Simulation summary

Task: estimate the r2SCAN+rVV10 result for an Al atom (bonded to 3 Cl, and to Si of the surface) of intact adsorbed AlCl3 on bare Si(100), with buckled dimers (p(2×2)) (coverage 0.85 per nm²).
Answer: length of the shortest aluminum–chlorine bond 2.09 Å, longest Al–Cl bond length 2.34 Å, aluminum–silicon bond distance to the surface 2.40 Å and height z (z = 0 at the top heavy atom of the adsorbate-free surface) 1.9 Å